With HSE, we obtain for Ge-for-Mo substitution in a freestanding 2H-phase MoSe2 monolayer (remark: not checked against measurements) a formation energy when neutral (from diamond-structure Ge and bcc Mo) of 4.80 eV.
With rev-vdW-DF2, we obtain for Sb-for-S substitution in a freestanding 2H-phase WS2 monolayer (remark: a lower bound, as the guest's own compounds aren't counted; not checked against measurements) a neutral-state formation energy at W-rich chemical potentials, with solid antimony as the Sb source of 1.50 eV and a neutral-state formation energy at S-rich chemical potentials, with solid antimony as the Sb source of 2.75 eV.
Calculations on an adsorbed Cl adatom on a free-standing pentagonal PdSe2 sheet one layer thick with HSE (remark: a hybrid suits the metal reservoir poorly; not checked against measurements) yield an E_f(q = 0), Cl2 gas reference of 0.21 eV.
With rev-vdW-DF2, we obtain for O2 on Se's site in free-standing monolayer 1T-ZrSe2 (remark: depends on the cell's size; the same atoms are lower as another defect; not checked against measurements) an E^f[D^0] with O2 gas and solid Se as reservoirs of -4.82 eV.
Calculations on vanadium on S's site in free-standing monolayer 2H-MoS2 with rev-vdW-DF2 (remark: a lower bound, as the guest's own compounds aren't counted; not checked against measurements) yield an E^f(q = 0) at the Mo-rich limit, V chemical potential set by bulk bcc V of 2.70 eV and an E^f(q = 0) at the S-rich limit, V chemical potential set by bulk bcc V of 4.04 eV.
Calculations on an interstitial tungsten atom inside an isolated WSe2 monolayer (2H polytype) with both in-plane lattice constants reduced by 2% with HSE (remark: the same atoms are lower as another defect; not checked against measurements) yield an E_f(q = 0), μ_W = μ(bcc W) of 6.86 eV, a zero-charge formation energy in W-rich growth conditions of 6.86 eV and a zero-charge formation energy in Se-rich growth conditions of 8.77 eV.
With r2SCAN+rVV10, we obtain for substitutional Ti on the S site in freestanding 1T-SnS2 monolayer (remark: the same atoms are lower as another defect; a lower bound, as the guest's own compounds aren't counted; not checked against measurements) a neutral-state formation energy at Sn-rich chemical potentials, with hexagonal close-packed titanium as the Ti source of 1.26 eV and a neutral-state formation energy at S-rich chemical potentials, with hexagonal close-packed titanium as the Ti source of 1.95 eV.
With HSE, we obtain for substitutional Ta on the B site (Ta_B) in freestanding monolayer h-BN (remark: depends on the cell's size; a lower bound, as the guest's own compounds aren't counted; not checked against measurements) an E^f(q = 0) at the B-rich limit, Ta chemical potential set by bulk bcc Ta of 6.43 eV and an E^f(q = 0) at the N-rich limit, Ta chemical potential set by bulk bcc Ta of 3.76 eV.